Compound	Space group	Case	experiment	Functional	Remark	Result
B2 AlPd	-	uniaxial strain ε = -0.8% along [110]	-	DFT (PBE)	-	density of states within about 0.2 eV of the Fermi level 0.325 states/eV per atom; energy relative to the unstrained cell 0.304 meV/atom; uniaxial stress, positive in tension -0.988 GPa
tetragonal AuPt	P4/mmm, tetragonal	-	-	r2SCAN meta-GGA	-	density of states within about 0.2 eV of the Fermi level 0.681 states/eV per atom
Pt	-	-	shear modulus 64 GPa (fcc), Young's modulus 167 GPa (polycrystal, drawn), C11 347 GPa (cubic, single crystal, 298 K), C12 250.7 GPa (cubic, single crystal)	r2SCAN meta-GGA	-	density of states within about 0.2 eV of the Fermi level 1.754 states/eV per atom; mean Fermi velocity 4.270 10⁵ m/s; shear modulus (Hill average) 53.22 GPa; Young's modulus (Hill average) 149.9 GPa; elastic constant C11 331.4 GPa; elastic constant C12 243.4 GPa
tetragonal BaCo2LaO6	P4/mmm, tetragonal	AFM stacking of FM (001) layers	-	DFT (PBE)	-	density of states within about 0.2 eV of the Fermi level 0.837 states/eV per atom
cubic AgF	Pm-3m, cubic	(001) biaxial strain, ε = -2%	-	DFT-LDA	doubtful	density of states within about 0.2 eV of the Fermi level 0.147 states/eV per atom
tetragonal CuHgO4Pb2	P4/mmm, tetragonal	-	-	DFT (PBEsol)	-	density of states within about 0.2 eV of the Fermi level 0.105 states/eV per atom
trigonal HfN3NbZr	P3m1, trigonal	(0001) biaxial strain, ε = +2.4%	-	DFT (PBEsol)	-	density of states within about 0.2 eV of the Fermi level 0.348 states/eV per atom; energy relative to the unstrained cell 17.89 meV/atom; mean in-plane stress, positive in tension 10.44 GPa
AgIn2Bi2	I4mm	on the lattice of CuIn2Bi2	-	PBE+D3(BJ)	-	density of states within about 0.2 eV of the Fermi level 0.506 states/eV per atom
orthorhombic Si4Ti2VZr	Pmm2, orthorhombic	external pressure of 16 GPa	-	DFT (PBEsol)	-	density of states within about 0.2 eV of the Fermi level 0.605 states/eV per atom
Pt2GeSi	P21/m	-	-	DFT (PBE)	-	density of states within about 0.2 eV of the Fermi level 0.250 states/eV per atom
trigonal MoN2Ti	P3m1, trigonal	ε_biax = -3% in the (0001) plane, all other strains zero	-	DFT (PBE)	-	density of states within about 0.2 eV of the Fermi level 0.492 states/eV per atom; spin polarisation near the Fermi level -6.71 %; largest spin moment on one atom 0.127 μB; energy relative to the unstrained cell 42.50 meV/atom; mean in-plane stress, positive in tension -24.25 GPa
trigonal MoN2W	P-3m1, trigonal	(0001) biaxial strain, ε = -2%	-	DFT (PBE)	doubtful: the k-mesh, or the interpolation on it, may be too coarse	density of states within about 0.2 eV of the Fermi level 0.458 states/eV per atom
L21 Cu2InY	-	-	-	DFT (PBEsol)	-	density of states within about 0.2 eV of the Fermi level 0.336 states/eV per atom; mean Fermi velocity 6.844 10⁵ m/s; shear modulus (Hill average) 43.02 GPa; Young's modulus (Hill average) 112.6 GPa; elastic constant C11 143.0 GPa; elastic constant C12 75.51 GPa
tetragonal AgGaSn	I4mm, tetragonal	-	-	PBE+D3(BJ)	-	density of states within about 0.2 eV of the Fermi level 0.414 states/eV per atom
rhombohedral N2TiZr	R-3m, rhombohedral	same cell size and shape as ZrMoN2	-	SCAN	-	density of states within about 0.2 eV of the Fermi level 0.399 states/eV per atom; mean Fermi velocity 6.515 10⁵ m/s
orthorhombic C3GePb4	Amm2, orthorhombic	-	-	SCAN	-	density of states within about 0.2 eV of the Fermi level 0.183 states/eV per atom
MoNbSe4	-	2D slab	-	DFT-LDA	-	density of states within about 0.2 eV of the Fermi level 0.649 states/eV per atom
hexagonal C2MnV	P-6m2, hexagonal	uniaxial strain ε = -3% along [0001]	-	DFT-LDA	-	density of states within about 0.2 eV of the Fermi level 0.449 states/eV per atom; mean Fermi velocity 2.386 10⁵ m/s; energy relative to the unstrained cell 17.75 meV/atom; uniaxial stress, positive in tension -22.41 GPa
hexagonal NTc	P63/mmc, hexagonal	-	-	DFT (PBE)	-	density of states within about 0.2 eV of the Fermi level 0.653 states/eV per atom; mean Fermi velocity 5.425 10⁵ m/s; shear modulus (Hill average) 161.8 GPa; Young's modulus (Hill average) 420.6 GPa; elastic constant C11 535.8 GPa; elastic constant C12 142.5 GPa
tetragonal As2Ru2Sr	I4/mmm, tetragonal	uniaxial strain ε = -1% along [100]	-	WC	-	density of states within about 0.2 eV of the Fermi level 0.353 states/eV per atom
rhombohedral Au3Co2	R-3m, rhombohedral	-	-	DFT (PBE)	-	density of states within about 0.2 eV of the Fermi level 1.104 states/eV per atom; spin polarisation near the Fermi level -73.94 %; largest spin moment on one atom 1.894 μB
orthorhombic Ge2IrPt	Pmc21, orthorhombic	-	-	DFT-LDA	-	density of states within about 0.2 eV of the Fermi level 0.162 states/eV per atom
tetragonal FeMnPt2	P4/mmm, tetragonal	same cell size and shape as MnFeNi2	-	DFT (PBEsol)	-	density of states within about 0.2 eV of the Fermi level 1.158 states/eV per atom; mean Fermi velocity 3.063 10⁵ m/s; spin polarisation near the Fermi level 32.40 %; largest spin moment on one atom 2.499 μB
rhombohedral InSb	R-3m, rhombohedral	external pressure of 2 GPa	-	PBEsol+D3(BJ)	-	density of states within about 0.2 eV of the Fermi level 0.527 states/eV per atom; mean Fermi velocity 12.95 10⁵ m/s